Boltzmann equation in r²SCAN gives WHf3N6 in #36 a r2SCAN BTE coherent share of κ_lat at 300 K of 6.33 %, a ratio of κL in the most conductive direction to that in the least conductive at 300 K (Boltzmann transport, r²SCAN) of 1.74, a worst-direction phonon thermal conductivity kph at 300 K (Boltzmann transport, r2SCAN) of 4.13 W m⁻¹ K⁻¹, a ⟨Γ/ω⟩ (phonon BTE, r2SCAN, 300 K) of 1.64 %, an average lattice thermal conductivity at 300 K from the Boltzmann transport equation with r2SCAN of 5.93 W m⁻¹ K⁻¹ and an average lattice thermal conductivity at 300 K for a grain size of 20 nm (r2SCAN) of 2.48 W m⁻¹ K⁻¹.
Boltzmann equation in r²SCAN+rVV10 predicts that ordered MoTe0.5Se1.5 in #156 has a r2SCAN BTE coherent share of κ_lat at 300 K of 0.16 %, a ratio of κL in the most conductive direction to that in the least conductive at 300 K (Boltzmann transport, r²SCAN) of 21.84, a worst-direction phonon thermal conductivity kph at 300 K (Boltzmann transport, r2SCAN) of 1.75 W m⁻¹ K⁻¹, a ⟨Γ/ω⟩ (phonon BTE, r2SCAN, 300 K) of 0.34 % and an average κ_lat (r2SCAN+vdW, 300 K) of 26.14 W m⁻¹ K⁻¹.
Experiment gives Lu2SiO5 (C2/c) a thermal conductivity of 5.3 W/(m K) (monoclinic C, single crystal). Boltzmann equation in r²SCAN predicts that LSO (Lu2SiO5) has a r2SCAN BTE coherent share of κ_lat at 300 K of 10.96 %, a ratio of κL in the most conductive direction to that in the least conductive at 300 K (Boltzmann transport, r²SCAN) of 1.16, a lowest directional κL at 300 K (r2SCAN) of 3.20 W m⁻¹ K⁻¹, a ⟨Γ/ω⟩ (phonon BTE, r2SCAN, 300 K) of 1.83 % and an average lattice thermal conductivity at 300 K from the Boltzmann transport equation with r2SCAN of 3.53 W m⁻¹ K⁻¹.
Boltzmann equation in r²SCAN gives Nd2C2S in #15 a r2SCAN BTE coherent share of κ_lat at 300 K of 1.85 % and a ⟨Γ/ω⟩ (phonon BTE, r2SCAN, 300 K) of 2.19 %.
Boltzmann equation in r²SCAN predicts that Mg2CaN2 in #164 has a r2SCAN BTE coherent share of κ_lat at 300 K of 2.06 %, a ratio of κL in the most conductive direction to that in the least conductive at 300 K (Boltzmann transport, r²SCAN) of 1.27, a lowest directional κL at 300 K (r2SCAN) of 12.8 W m⁻¹ K⁻¹, a ⟨Γ/ω⟩ (phonon BTE, r2SCAN, 300 K) of 1.59 % and an average lattice thermal conductivity at 300 K from the Boltzmann transport equation with r2SCAN of 15.13 W m⁻¹ K⁻¹.
Boltzmann equation in r²SCAN+rVV10 predicts that ordered AlSb0.75As0.25 in #215 has a r2SCAN BTE coherent share of κ_lat at 300 K of 0.48 %, a ratio of κL in the most conductive direction to that in the least conductive at 300 K (Boltzmann transport, r²SCAN) of 1.00, a worst-direction phonon thermal conductivity kph at 300 K (Boltzmann transport, r2SCAN) of 43.72 W m⁻¹ K⁻¹, a ⟨Γ/ω⟩ (phonon BTE, r2SCAN, 300 K) of 0.27 % and an average κ_lat (r2SCAN+vdW, 300 K) of 43.7 W m⁻¹ K⁻¹.
Boltzmann equation in r²SCAN+rVV10 gives LaHI2 in #194 a r2SCAN BTE coherent share of κ_lat at 300 K of 0.62 %, a ratio of κL in the most conductive direction to that in the least conductive at 300 K (Boltzmann transport, r²SCAN) of 6.53, a smallest principal value of the lattice thermal conductivity tensor at 300 K from r²SCAN with van der Waals interactions of 1.14 W m⁻¹ K⁻¹, a r2SCAN+vdW average phonon linewidth-to-frequency ratio at 300 K of 1.3 % and an average lattice thermal conductivity at 300 K from the Boltzmann transport equation with r2SCAN of 5.34 W m⁻¹ K⁻¹.
Boltzmann equation in r²SCAN+rVV10 predicts that ZrS3 in #11 has a r2SCAN BTE coherent share of κ_lat at 300 K of 1.00 %, a ratio of κL in the most conductive direction to that in the least conductive at 300 K (Boltzmann transport, r²SCAN) of 12.84, a smallest principal value of the lattice thermal conductivity tensor at 300 K from r²SCAN with van der Waals interactions of 1.81 W m⁻¹ K⁻¹, a r2SCAN+vdW average phonon linewidth-to-frequency ratio at 300 K of 1.1 % and an average lattice thermal conductivity at 300 K from the Boltzmann transport equation with r2SCAN of 12.22 W m⁻¹ K⁻¹.
Boltzmann equation in r²SCAN+rVV10 predicts that Bi3NdO4Cl4 in #25 (remark: relaxed again to a c axis 6% shorter than its try's) has a r2SCAN BTE coherent share of κ_lat at 300 K of 8.06 % and a mean phonon Γ/ω (r2SCAN, 300 K) of 2.3 %.
Boltzmann equation in r²SCAN predicts that NdCuO2 in R-3m has a r2SCAN BTE coherent share of κ_lat at 300 K of 2.13 %, a ratio of κL in the most conductive direction to that in the least conductive at 300 K (Boltzmann transport, r²SCAN) of 1.15, a worst-direction phonon thermal conductivity kph at 300 K (Boltzmann transport, r2SCAN) of 6.21 W m⁻¹ K⁻¹, a ⟨Γ/ω⟩ (phonon BTE, r2SCAN, 300 K) of 4.51 % and an average lattice thermal conductivity at 300 K (r2SCAN) of 6.84 W m⁻¹ K⁻¹.
In the lab, GaAgTe2 (I-42d) shows a thermal conductivity of 1 W/(m K) (chalcopyrite, 300 K). Boltzmann equation in r²SCAN gives GaAgTe2 in #122 a r2SCAN BTE coherent share of κ_lat at 300 K of 4.88 %, a ratio of κL in the most conductive direction to that in the least conductive at 300 K (Boltzmann transport, r²SCAN) of 1.00, a worst-direction phonon thermal conductivity kph at 300 K (Boltzmann transport, r2SCAN) of 1.74 W m⁻¹ K⁻¹, a ⟨Γ/ω⟩ (phonon BTE, r2SCAN, 300 K) of 3.09 % and an average lattice thermal conductivity at 300 K from the Boltzmann transport equation with r2SCAN of 1.74 W m⁻¹ K⁻¹.
Boltzmann equation in r²SCAN predicts that sulvanite Cu3NbSe4 in P-43m has a r2SCAN BTE coherent share of κ_lat at 300 K of 1.00 %, a ratio of κL in the most conductive direction to that in the least conductive at 300 K (Boltzmann transport, r²SCAN) of 1.00, a worst-direction phonon thermal conductivity kph at 300 K (Boltzmann transport, r2SCAN) of 5.63 W m⁻¹ K⁻¹, a ⟨Γ/ω⟩ (phonon BTE, r2SCAN, 300 K) of 1.60 % and an average lattice thermal conductivity at 300 K (r2SCAN) of 5.6 W m⁻¹ K⁻¹.
Boltzmann equation in r²SCAN gives Cu2GaBSe4 in I-4 a r2SCAN BTE coherent share of κ_lat at 300 K of 2.39 %, a κL,max/κL,min (r2SCAN, 300 K) of 1.1, a lowest directional κL at 300 K (r2SCAN) of 5.19 W m⁻¹ K⁻¹, a mean phonon Γ/ω (r2SCAN, 300 K) of 1.9 % and an average lattice thermal conductivity at 300 K from the Boltzmann transport equation with r2SCAN of 5.36 W m⁻¹ K⁻¹.
Boltzmann equation in r²SCAN predicts that ZnNa2GeO4 in #7 has a r2SCAN BTE coherent share of κ_lat at 300 K of 5.58 %, a ratio of κL in the most conductive direction to that in the least conductive at 300 K (Boltzmann transport, r²SCAN) of 1.48, a worst-direction phonon thermal conductivity kph at 300 K (Boltzmann transport, r2SCAN) of 5.18 W m⁻¹ K⁻¹, a ⟨Γ/ω⟩ (phonon BTE, r2SCAN, 300 K) of 2.24 %, an average lattice thermal conductivity at 300 K from the Boltzmann transport equation with r2SCAN of 6.45 W m⁻¹ K⁻¹ and an average lattice thermal conductivity at 300 K for a grain size of 20 nm (r2SCAN) of 2.57 W m⁻¹ K⁻¹.
Boltzmann equation in r²SCAN+rVV10 gives Ca3Te2S in #15 a r2SCAN BTE coherent share of κ_lat at 300 K of 10.80 %, a ratio of κL in the most conductive direction to that in the least conductive at 300 K (Boltzmann transport, r²SCAN) of 1.22, a worst-direction phonon thermal conductivity kph at 300 K (Boltzmann transport, r2SCAN) of 2.07 W m⁻¹ K⁻¹, a ⟨Γ/ω⟩ (phonon BTE, r2SCAN, 300 K) of 5.26 % and an average κ_lat (r2SCAN+vdW, 300 K) of 2.22 W m⁻¹ K⁻¹.
Boltzmann equation in r²SCAN gives Ca11C2N10 in #136 a r2SCAN BTE coherent share of κ_lat at 300 K of 32.30 % and a ⟨Γ/ω⟩ (phonon BTE, r2SCAN, 300 K) of 5.95 %.
Boltzmann equation in r²SCAN+rVV10 predicts that ordered Hg0.25Cd0.75Te in #215 has a r2SCAN BTE coherent share of κ_lat at 300 K of 7.79 %, a ratio of κL in the most conductive direction to that in the least conductive at 300 K (Boltzmann transport, r²SCAN) of 1.00, a worst-direction phonon thermal conductivity kph at 300 K (Boltzmann transport, r2SCAN) of 1.25 W m⁻¹ K⁻¹, a ⟨Γ/ω⟩ (phonon BTE, r2SCAN, 300 K) of 4.11 % and an average lattice thermal conductivity at 300 K from the Boltzmann transport equation with r2SCAN of 1.25 W m⁻¹ K⁻¹.
Boltzmann equation in r²SCAN gives ZnCu2SiTe3S in #8 a r2SCAN BTE coherent share of κ_lat at 300 K of 1.16 %, a ratio of κL in the most conductive direction to that in the least conductive at 300 K (Boltzmann transport, r²SCAN) of 1.15, a worst-direction phonon thermal conductivity kph at 300 K (Boltzmann transport, r2SCAN) of 5.59 W m⁻¹ K⁻¹, a ⟨Γ/ω⟩ (phonon BTE, r2SCAN, 300 K) of 1.71 % and an average lattice thermal conductivity at 300 K from the Boltzmann transport equation with r2SCAN of 6.03 W m⁻¹ K⁻¹.
Boltzmann equation in r²SCAN+rVV10 gives wurtzite MgTe in P63mc a r2SCAN BTE coherent share of κ_lat at 300 K of 0.24 %, a ratio of κL in the most conductive direction to that in the least conductive at 300 K (Boltzmann transport, r²SCAN) of 1.20, a worst-direction phonon thermal conductivity kph at 300 K (Boltzmann transport, r2SCAN) of 12.61 W m⁻¹ K⁻¹, a ⟨Γ/ω⟩ (phonon BTE, r2SCAN, 300 K) of 0.93 % and an average κ_lat (r2SCAN+vdW, 300 K) of 13.4 W m⁻¹ K⁻¹.
Boltzmann equation in r²SCAN gives HfTiO4 in P21212 a r2SCAN BTE coherent share of κ_lat at 300 K of 11.00 %, a ratio of κL in the most conductive direction to that in the least conductive at 300 K (Boltzmann transport, r²SCAN) of 1.85, a worst-direction phonon thermal conductivity kph at 300 K (Boltzmann transport, r2SCAN) of 3.41 W m⁻¹ K⁻¹, a ⟨Γ/ω⟩ (phonon BTE, r2SCAN, 300 K) of 3.30 % and an average lattice thermal conductivity at 300 K (r2SCAN) of 4.91 W m⁻¹ K⁻¹.
Boltzmann equation in r²SCAN+rVV10 gives TaSr3Sb3O in #62 a r2SCAN BTE coherent share of κ_lat at 300 K of 5.07 % and a ⟨Γ/ω⟩ (phonon BTE, r2SCAN, 300 K) of 1.55 %.
Boltzmann equation in r²SCAN predicts that rhombohedral Al4C3 in #166 has a r2SCAN BTE coherent share of κ_lat at 300 K of 1.19 %, a ratio of κL in the most conductive direction to that in the least conductive at 300 K (Boltzmann transport, r²SCAN) of 1.01, a worst-direction phonon thermal conductivity kph at 300 K (Boltzmann transport, r2SCAN) of 28.29 W m⁻¹ K⁻¹, a ⟨Γ/ω⟩ (phonon BTE, r2SCAN, 300 K) of 1.21 %, an average lattice thermal conductivity at 300 K from the Boltzmann transport equation with r2SCAN of 28.45 W m⁻¹ K⁻¹ and an average lattice thermal conductivity at 300 K for a grain size of 50 nm (r2SCAN) of 13.6 W m⁻¹ K⁻¹.
Boltzmann equation in r²SCAN predicts that LaBiO4 in C2/c has a r2SCAN BTE coherent share of κ_lat at 300 K of 7.08 %, a ratio of κL in the most conductive direction to that in the least conductive at 300 K (Boltzmann transport, r²SCAN) of 1.46, a worst-direction phonon thermal conductivity kph at 300 K (Boltzmann transport, r2SCAN) of 3.71 W m⁻¹ K⁻¹, a ⟨Γ/ω⟩ (phonon BTE, r2SCAN, 300 K) of 2.42 % and an average lattice thermal conductivity at 300 K (r2SCAN) of 4.36 W m⁻¹ K⁻¹.
Boltzmann equation in r²SCAN gives BaP8 in #2 a r2SCAN BTE coherent share of κ_lat at 300 K of 3.64 %, a ratio of κL in the most conductive direction to that in the least conductive at 300 K (Boltzmann transport, r²SCAN) of 1.77, a worst-direction phonon thermal conductivity kph at 300 K (Boltzmann transport, r2SCAN) of 2.58 W m⁻¹ K⁻¹, a ⟨Γ/ω⟩ (phonon BTE, r2SCAN, 300 K) of 0.92 % and an average lattice thermal conductivity at 300 K from the Boltzmann transport equation with r2SCAN of 3.42 W m⁻¹ K⁻¹.
Boltzmann equation in r²SCAN+rVV10 gives Al4CdAs4Se in #160 a r2SCAN BTE coherent share of κ_lat at 300 K of 0.68 %, a ratio of κL in the most conductive direction to that in the least conductive at 300 K (Boltzmann transport, r²SCAN) of 3.87, a worst-direction phonon thermal conductivity kph at 300 K (Boltzmann transport, r2SCAN) of 5.26 W m⁻¹ K⁻¹, a ⟨Γ/ω⟩ (phonon BTE, r2SCAN, 300 K) of 0.66 % and an average κ_lat (r2SCAN+vdW, 300 K) of 15.34 W m⁻¹ K⁻¹.
Boltzmann equation in r²SCAN+rVV10 gives BaTeS3 in #62 a r2SCAN BTE coherent share of κ_lat at 300 K of 22.91 %, a ratio of κL in the most conductive direction to that in the least conductive at 300 K (Boltzmann transport, r²SCAN) of 1.12, a worst-direction phonon thermal conductivity kph at 300 K (Boltzmann transport, r2SCAN) of 0.72 W m⁻¹ K⁻¹, a ⟨Γ/ω⟩ (phonon BTE, r2SCAN, 300 K) of 5.90 % and an average lattice thermal conductivity at 300 K from the Boltzmann transport equation with r2SCAN of 0.75 W m⁻¹ K⁻¹.
Boltzmann equation in r²SCAN gives AuGd3O6 in #2 a r2SCAN BTE coherent share of κ_lat at 300 K of 4.88 % and a mean phonon Γ/ω (r2SCAN, 300 K) of 3.3 %.
Boltzmann equation in r²SCAN gives YF3 in #165 a r2SCAN BTE coherent share of κ_lat at 300 K of 43.07 %, a κL,max/κL,min (r2SCAN, 300 K) of 1, a lowest directional κL at 300 K (r2SCAN) of 2.03 W m⁻¹ K⁻¹, a mean phonon Γ/ω (r2SCAN, 300 K) of 6.5 % and an average lattice thermal conductivity at 300 K from the Boltzmann transport equation with r2SCAN of 2.03 W m⁻¹ K⁻¹.
Boltzmann equation in r²SCAN predicts that NdBiO3 in R3c has a r2SCAN BTE coherent share of κ_lat at 300 K of 11.25 %, a ratio of κL in the most conductive direction to that in the least conductive at 300 K (Boltzmann transport, r²SCAN) of 1.24, a worst-direction phonon thermal conductivity kph at 300 K (Boltzmann transport, r2SCAN) of 2.67 W m⁻¹ K⁻¹, a mean phonon Γ/ω (r2SCAN, 300 K) of 3.8 % and an average lattice thermal conductivity at 300 K from the Boltzmann transport equation with r2SCAN of 3.10 W m⁻¹ K⁻¹.
Boltzmann equation in r²SCAN predicts that WSrN3 in #1 has a r2SCAN BTE coherent share of κ_lat at 300 K of 2.17 %, a ratio of κL in the most conductive direction to that in the least conductive at 300 K (Boltzmann transport, r²SCAN) of 2.20, a lowest directional κL at 300 K (r2SCAN) of 4.43 W m⁻¹ K⁻¹, a ⟨Γ/ω⟩ (phonon BTE, r2SCAN, 300 K) of 1.39 % and an average lattice thermal conductivity at 300 K from the Boltzmann transport equation with r2SCAN of 6.94 W m⁻¹ K⁻¹.
In the lab, TiO2 (phase not stated) shows a thermal conductivity of 8.48 W/(m K) (polycrystal, 300 K). Boltzmann equation in r²SCAN predicts that cotunnite-type TiO2 in Pnma has a r2SCAN BTE coherent share of κ_lat at 300 K of 18.00 %, a ratio of κL in the most conductive direction to that in the least conductive at 300 K (Boltzmann transport, r²SCAN) of 1.61, a worst-direction phonon thermal conductivity kph at 300 K (Boltzmann transport, r2SCAN) of 4.15 W m⁻¹ K⁻¹, a ⟨Γ/ω⟩ (phonon BTE, r2SCAN, 300 K) of 4.20 % and an average lattice thermal conductivity at 300 K (r2SCAN) of 5.71 W m⁻¹ K⁻¹.
Boltzmann equation in r²SCAN gives Pd3SrO6 in #65 a r2SCAN BTE coherent share of κ_lat at 300 K of 0.51 % and a mean phonon Γ/ω (r2SCAN, 300 K) of 0.6 %.